| Formula | Space group | Theory | Alloy formation enthalpy from the P63cm parent compounds YGaO3 and ScGaO3 [meV atom⁻¹] |
|---|---|---|---|
| Y2ScGa3O9 | P63 | HSE06 | -0.370 |